[HISS] NaTaN₂ [I4̄2d]: calculated smallest direct gap = 4.351 eV
[HSE03] potassium chloroaurate [P2₁/c]: calculated smallest direct gap = 2.429 eV